First-principles data

At the PBE level, monoclinic In2GaAlO6 in Cm, monoclinic (-0.8% uniaxial strain along [010]) shows a longest O bond length in the first coordination shell of 2.199 Å and a mean ε_trans of 0.218 %.
At the r²SCAN level, monoclinic silver(I) carbonate in C2/m, monoclinic (at 2.5 GPa) shows a longest O bond length in the first coordination shell of 1.294 Å and a volume strain εV of -4.799 %.